First-principles data

Crystal	System	Theory	Remark	Result
hydroxylated wurtzite ZnO(0001) (5.6 bridging OH/nm²)	reaction aniline → NHPh* + H* (by N-H scission), 1.08 nm² surface unit cell	r2SCAN+rVV10	the polar slab has an unscreened field	Bader charge on the reacting Zn atom in the transition state 1.27 e; Bader charge on the reacting O atom in the transition state -1.23 e; Bader charge on the reacting N atom in the transition state -1.22 e; Bader charge on the reacting H atom in the transition state 0.58 e
clean amorphous InGaZnO4 surface	etch step CH2F2(g) → CH2F (on 1 O) + F (on 2 Zn) (CH2F2 breaking its C-F bond), 1.16 nm² supercell	r2SCAN+rVV10	one patch of a glass that a learned potential made; charges from the smooth valence density	Bader charge on the reacting Zn in the TS 1.33 e; Bader charge on the reacting O in the TS -1.13 e; Bader charge on the reacting C in the TS 0.89 e; Bader charge on the reacting F in the TS -0.67 e